Simulation summary

formula; space group; functional; size of the spin moment per copper atom with spin-orbit interaction included [μB]; size of the spin moment per americium atom with spin-orbit interaction included [μB]; total ms (with SOC) [μB per formula unit]
CuAm2(SO4)2(TeO3)2; P-1; r²SCAN+U; 0.71; 5.30; 10.69